Simulation summary

With r2SCAN, we obtain for Sc3Ni4Sn3 [P3m1] a formation energy of -0.64 eV/atom.

With r2SCAN+rVV10, we obtain for tetragonal LiB2PS2 [#119] a formation energy of -0.68 eV/atom.

Calculations on monoclinic lithium metaphosphate (LiPO3) [#9] with r2SCAN+rVV10 yield a formation energy of -2.46 eV/atom. Experiment gives LiPO3 (monoclinic, P2/c) a formation enthalpy of -1254.8 kJ/mol (298 K).

Calculations on β-ZrSi [Cmcm] with PBE yield a formation energy of -0.95 eV/atom. When ZrSi (phase not stated) is measured, the formation enthalpy is -155 kJ/mol (298 K).

Calculations on CaCu5-type ThIr5 with PBE yield a formation energy of -0.42 eV/atom.

With r2SCAN+rVV10, we obtain for monoclinic BeGa2Br4 [#4] a formation energy of -0.78 eV/atom.

With PBE, we obtain for tetragonal TlNi2S2 [#139] a formation energy of -0.33 eV/atom.

Calculations on orthorhombic lead zirconate (PbZrO3) [#46] with r2SCAN yield a formation energy of -2.71 eV/atom.